{"formula": "Sb4S2TeSeI4", "sg": "Pm", "case": "SL with (m, n) = (1, 1)", "xc": "PBE+D3(BJ)", "D_calc [g/cm3]": 5.694, "mean nearest-neighbor separation [Å]": 2.794, "lattice parameter a [Å]": 8.669, "lattice parameter b [Å]": 4.110, "c-axis length [Å]": 10.36, "β (conventional cell) [deg]": 90.87}
{"formula": "BaSrHfSnO6", "sg": "R-3m", "case": "SL with (m, n) = (2, 2)", "xc": "r²SCAN", "D_calc [g/cm3]": 7.346, "mean nearest-neighbor separation [Å]": 2.223, "lattice parameter a [Å]": 5.825, "c-axis length [Å]": 28.53, "mean Hf–neighbor distance (6 nearest neighbors) [Å]": 2.062, "mean Sn–neighbor distance (6 nearest neighbors) [Å]": 2.056}
{"formula": "TaMoS4", "sg": "Cm", "xc": "r²SCAN+D3(BJ)", "D_calc [g/cm3]": 6.057, "mean nearest-neighbor separation [Å]": 2.422, "lattice parameter a [Å]": 12.22, "lattice parameter b [Å]": 3.256, "c-axis length [Å]": 5.652, "β (conventional cell) [deg]": 98.99}
{"formula": "TiGaAl2Sb2As2", "sg": "P-4m2", "case": "SL with (m, n) = (2, 2)", "xc": "GGA-PBE", "D_calc [g/cm3]": 4.329, "mean nearest-neighbor separation [Å]": 2.582, "lattice parameter a [Å]": 4.263, "c-axis length [Å]": 11.92, "mean Sb–neighbor distance (4 nearest neighbors) [Å]": 2.666, "mean As–neighbor distance (4 nearest neighbors) [Å]": 2.539}
{"formula": "Ta2NbCrP4", "sg": "Pmm2", "case": "SL with (m, n) = (1, 1)", "xc": "GGA-PBE", "D_calc [g/cm3]": 8.646, "mean nearest-neighbor separation [Å]": 2.455, "lattice parameter a [Å]": 3.280, "lattice parameter b [Å]": 6.511, "c-axis length [Å]": 5.671, "mean Nb–neighbor distance (6 nearest neighbors) [Å]": 2.560}
{"formula": "Li4Ag2BiSb", "sg": "P-4m2", "case": "SL with (m, n) = (1, 1)", "xc": "r²SCAN", "D_calc [g/cm3]": 6.330, "mean nearest-neighbor separation [Å]": 2.882, "lattice parameter a [Å]": 4.743, "c-axis length [Å]": 6.695, "mean Bi–neighbor distance (8 nearest neighbors) [Å]": 2.935, "mean Sb–neighbor distance (8 nearest neighbors) [Å]": 2.871}
{"formula": "VSnSe4", "sg": "P-3m1", "xc": "PBE+D3(BJ)", "D_calc [g/cm3]": 6.014, "mean nearest-neighbor separation [Å]": 2.612, "lattice parameter a [Å]": 3.649, "c-axis length [Å]": 11.63, "mean Se–neighbor distance (3 nearest neighbors) [Å]": 2.612}
{"formula": "Al3Ga3P4As2", "sg": "Cm", "case": "SL with (m, n) = (1, 1)", "xc": "GGA-PBEsol", "D_calc [g/cm3]": 3.699, "mean nearest-neighbor separation [Å]": 2.374, "lattice parameter a [Å]": 20.24, "lattice parameter b [Å]": 3.900, "c-axis length [Å]": 6.411, "β (conventional cell) [deg]": 90.00}